crystal  symmetry  functional  volume [Å³/atom]
FrAu3S2 (francium gold sulfide)  P-3m1, No. 164  r²SCAN+SOC  30.7